formula & space group & functional & ε″ (interband, 3 eV) & ε″ (interband, 5 eV) \\
\hline
Rh2MnIn & P4/mmm & r²SCAN & 14 & 7.0 \\